Simulation summary

With PBE, we obtain for Ta3MoCo2 [Fmm2] a formation energy of -0.19 eV per atom. Calculations on ordered Ge0.5Sn0.5O2 [#65] with revTPSS (remark: doubtful: it includes the strain energy of another functional's geometry) yield a formation energy of -1.70 eV per atom. With PBE, we obtain for Sc2PtZn [#225] (remark: doubtful: it includes the strain energy of another functional's geometry) a formation energy of -0.82 eV per atom. Calculations on KRbPd3Te4 [#43] with WC (remark: doubtful: it includes the strain energy of another functional's geometry) yield a formation energy of -0.57 eV per atom. With LDA, we obtain for AlGaPAs [I212121] a formation energy of -0.46 eV per atom. Calculations on ordered W0.5Mo0.5SSe [#6] with r2SCAN+rVV10 (remark: doubtful: it includes the strain energy of another functional's geometry) yield a formation energy of -0.84 eV per atom. Calculations on rutile VO2 [#136] with LDA (remark: doubtful: it includes the strain energy of another functional's geometry) yield a formation energy of -2.84 eV per atom. When VO2 (P42/mnm) is measured, the formation enthalpy is -713 kJ/mol, or -2.46 eV/atom (tetragonal). With r2SCAN+rVV10, we obtain for ordered Ta0.5Nb0.5As2 [#8] (remark: doubtful: it includes the strain energy of another functional's geometry) a formation energy of -0.59 eV per atom. With PBEsol, we obtain for YVO4 [#141] a formation energy of -3.11 eV per atom. With PBE+D3(BJ), we obtain for γ-InSe a formation energy of -0.48 eV per atom. When InSe (R3m) is measured, the formation enthalpy is -118 kJ/mol (rhombohedral, 298 K). Calculations on BaSrTa2N2O4 [I-42m] with MACE-MPA-0 (machine-learned potential) yield a formation energy of -2.44 eV per atom. Calculations on NiSi2 [#225] with LDA (remark: doubtful: it includes the strain energy of another functional's geometry) yield a formation energy of -0.46 eV per atom. In experiments on it, the formation enthalpy is -20.85 kcal/mol (298 K).